Calculated properties

With r2SCAN+rVV10, we obtain for an O atom (in C5H7CuO2; bonded to C and Cu; one of 2 alike) of the adsorbed product of the step O-H* + Cu(acac)2 → O-Cu(acac)* + Hacac on (101) surface of α-cristobalite SiO2 with a single-silanol density of 4.9 nm⁻² (θ = 0.61 nm⁻²) (remark: the product may have lower forms) a d_O-C of 1.27 angstrom, a d_O-Cu of 1.85 angstrom and a perpendicular height above the outermost heavy atom of the adsorbate-free substrate of 2.5 angstrom.